Calculated properties

PdSi2 (space group Fm-3m) by HSE12+SOC => D(E) averaged from about 0.2 eV below to about 0.2 eV above EF 0.232 states/eV per atom, ⟨vF⟩ 9.177 10⁵ m/s
LuAu2In2 (space group I4/mmm) by LDA (VWN) (remark: doubtful) => D(E) averaged from about 0.2 eV below to about 0.2 eV above EF 0.441 states/eV per atom
Hf2CB (space group I4_1/amd), in the Hf2CN lattice by PBEsol => D(E) averaged from about 0.2 eV below to about 0.2 eV above EF 0.295 states/eV per atom
MgY2Cu (space group P4mm) by WC => D(E) averaged from about 0.2 eV below to about 0.2 eV above EF 1.319 states/eV per atom, ⟨vF⟩ 2.905 10⁵ m/s
CrAgTe4 (space group P2/m) by PBEsol+SOC (remark: not the ground state) => D(E) averaged from about 0.2 eV below to about 0.2 eV above EF 0.408 states/eV per atom, maximum spin magnetic moment on a single atom 2.889 Bohr magnetons, maximum absolute local orbital moment 0.002 Bohr magnetons
PbSn (space group R-3m), -3% uniaxial strain along [1-100], other dimensions held by HSE06 => D(E) averaged from about 0.2 eV below to about 0.2 eV above EF 0.125 states/eV per atom, strain energy 6.193 meV per atom, uniaxial stress (+ tensile, − compressive) -1.837 GPa
Nb2AlMo (space group P4/mmm) by HSE06 => D(E) averaged from about 0.2 eV below to about 0.2 eV above EF 0.532 states/eV per atom, ⟨vF⟩ 3.818 10⁵ m/s
NiAg2Cu3 (space group P2/m) by r2SCAN => D(E) averaged from about 0.2 eV below to about 0.2 eV above EF 0.407 states/eV per atom
TaAu (space group Cmme) by LDA => D(E) averaged from about 0.2 eV below to about 0.2 eV above EF 0.685 states/eV per atom, ⟨vF⟩ 4.901 10⁵ m/s
Si3CGe2 (space group I-4m2), -3.6% axial strain in the [110] direction by optPBE-vdW => D(E) averaged from about 0.2 eV below to about 0.2 eV above EF 0.069 states/eV per atom, strain energy 9.463 meV per atom, uniaxial stress (+ tensile, − compressive) -4.554 GPa
Ga4NP2Sb (space group P3m1), uniaxially strained by +2% along [1-100], zero transverse strain by HISS => D(E) averaged from about 0.2 eV below to about 0.2 eV above EF 0.069 states/eV per atom, strain energy 2.364 meV per atom, uniaxial stress (+ tensile, − compressive) 1.344 GPa
MnCo2Pd (space group P4mm), at 6 GPa by PBEsol+SOC => D(E) averaged from about 0.2 eV below to about 0.2 eV above EF 0.757 states/eV per atom, maximum spin magnetic moment on a single atom 3.445 Bohr magnetons, maximum absolute local orbital moment 0.083 Bohr magnetons
orthorhombic SrCuO2, under +3.6% shear between [010] and [001] by r²SCAN+D3(BJ) => D(E) averaged from about 0.2 eV below to about 0.2 eV above EF 0.167 states/eV per atom, strain energy 4.546 meV per atom, shearing stress (τ) 2.880 GPa
SnSi6C (space group P3m1), at 5 GPa by HSE06 => D(E) averaged from about 0.2 eV below to about 0.2 eV above EF 0.115 states/eV per atom
IrPt (space group Pm-3m) by HSE12 => D(E) averaged from about 0.2 eV below to about 0.2 eV above EF 0.882 states/eV per atom, ⟨vF⟩ 5.673 10⁵ m/s
MgGa2Zn2 (space group I4/mmm) by r2SCAN => D(E) averaged from about 0.2 eV below to about 0.2 eV above EF 0.242 states/eV per atom